DFT results

Measurements on W (Im-3m) find a shear modulus of 158 GPa, a Young's modulus of 405 GPa (293 K), a C11 of 501 GPa (bcc, single crystal, 298 K), a C12 of 204.53 GPa (bcc, single crystal, 300 K, adiabatic) and a C44 of 160 GPa (bcc). Calculations on tungsten with PBEsol yield a D(E) averaged from about 0.4 eV below to about 0.4 eV above E_F of 0.458 states/eV per atom, an isotropic shear modulus μ (Hill approximation) of 143.7 GPa, a Young's modulus (Voigt–Reuss–Hill average) of 375.7 GPa, an elastic tensor component C11 of 533.4 GPa, an elastic tensor component C12 of 219.8 GPa and an elastic tensor component C44 of 135.6 GPa.
Calculations on δ-dinickel silicide with MS2 yield a D(E) averaged from about 0.4 eV below to about 0.4 eV above E_F of 0.414 states/eV per atom.